Simulation summary

Calculations on a S-for-O substitution (5-fold site) in RbLiCrO4 (space group P6_3) (1 in every 24 substituted) with r2SCAN+rVV10 yield an energy of substitution of 2.59 eV.

Calculations on an As-for-Te substitution in zinc-blende MgTe (1 in every 16 substituted) with BEEF-vdW (remark: doubtful: it includes the strain energy of another functional's geometry) yield an energy of substitution of 2.06 eV.